crystal; symmetry; theory; lattice constant a [Å]; lattice constant c [Å]; density [g/cm³]; mean distance to the nearest neighbour [Å]; shortest distance between two atoms [Å]; observed
cobalt; P6/mmm; PBEsol; 3.897; 2.398; 9.311; 2.299; 2.250; Co (α): density 8.9 g/cm³ (293 K)